First-principles data

According to ωB97M-V//ωB97X-D3(BJ), gaseous P(OH)(OiPr)2 (name: hydroxydiisopropoxyphosphine) has a P 3p share of the extra electron's orbital in the fragmented anion of 69 %, a O 2p share of the extra electron's orbital in the fragmented anion of 24 %, a share of the extra electron's orbital in the fragmented anion that lies outside the free atoms' occupied shells of 5 % and a root-mean-square radius of the extra electron's orbital in the fragmented anion of 1.8 Å.